At the PBE+D3 level, In5AlAsNSb4 (Pm) shows an energy of mixing from In5AlAs2Sb4 and In5AlN2Sb4 in the Pm structure of 17.34 meV/atom.